Simulation summary

DD-PBE0 on HSE06 geometries run on monoclinic hafnia, complex formed by a magnesium-for-hafnium substitution and a tantalum-for-hafnium substitution (Mg_Hf–Ta_Hf), charge 0, spin 1/2, about C1 symmetry, nucleus: Hf with 7 O at 2.03 to 2.21 Å, 2.17 Å from the atom with the most spin (remark: this charge is never the stable one) finished: net spin on the atom (in its Voronoi cell) = -0.012 electrons
HSE06 run on diamond-cubic Ge [Fd-3m], C on Ge's site next to a vacancy of Ge, at the measured lattice, charge -3, spin 1/2, about Cs symmetry, nucleus: Ge with 4 Ge at 2.45 to 2.46 Å, 5.8 Å from the atom with the most spin, mean of 2 alike finished: net spin on the atom (in its Voronoi cell) = 0.015 electrons, net s spin on the atom (in its PAW sphere) = 0.001 electrons, net p spin on the atom (in its PAW sphere) = 0.009 electrons
PBEsol on HSE06 geometries run on monoclinic zirconium dioxide, complex formed by a chlorine-for-oxygen substitution and a tantalum-for-zirconium substitution (Cl_O–Ta_Zr), charge -1, spin 1/2, on the O site with 3 Zr at a mean 2.09 Å, about C1 symmetry, nucleus: Cl with 1 Ta at 2.39 Å, 2 Zr at 2.45 to 2.60 Å and 3 O at 2.62 to 2.73 Å, part of the defect, 2.39 Å from the atom with the most spin (remark: this charge is never the stable one) finished: net spin on the atom (in its Voronoi cell) = 0.028 electrons
PBEsol on HSE06 geometries run on A-lanthana, complex formed by a hafnium-for-lanthanum substitution and a lanthanum vacancy (Hf_La–V_La), charge +1, spin 1/2, about C1 symmetry, nucleus: La with 7 O at 2.28 to 2.80 Å, 4.0 Å from the atom with the most spin (remark: a lower, rearranged state exists) finished: net spin on the atom (in its Voronoi cell) = -0.001 electrons